{"formula": "clean Cu(111) surface", "case": "reaction HfCl4 → HfCl3* + Cl* at a full inhibitor layer of pyrrole (bound by pyrrole → C4H4N* + ½ H2; 4.0 per nm²), 1.48 nm² supercell", "xc": "rev-vdW-DF2//r²SCAN+rVV10", "remark": "not checked against measurements; an unconfirmed saddle; the inhibitors move aside, over an unknown barrier", "apparent barrier (transition state vs. separated reactants) [eV]": -0.50, "Ea from the adsorbed state [eV]": 0.41, "inhibitor-induced shift in transition-state energy (inhibited minus uninhibited surface, each at its best site) [eV]": 0.14}
{"formula": "a-SiO₂ (4.1 OH/nm²)", "case": "reaction O-H* + HfCl4 → O-HfCl3* + HCl at a full inhibitor layer of butyltrihydroxysilane (bound by Si(nBu)(OH)3 + H* → SiC4H11O2* + H2O; 2.8 per nm²), 1.45 nm² supercell", "xc": "rev-vdW-DF2//r²SCAN+rVV10", "remark": "not checked against measurements; one patch of a glass that a learned potential made; the slab has a lower form", "apparent barrier (transition state vs. separated reactants) [eV]": -0.10, "Ea from the adsorbed state [eV]": 1.24, "inhibitor-induced shift in transition-state energy (inhibited minus uninhibited surface, each at its best site) [eV]": 0.37, "energy of the adsorbed products relative to the separated reactants [eV]": -0.22, "reaction energy to the fully separated products, referenced to the separated reactants [eV]": -0.06}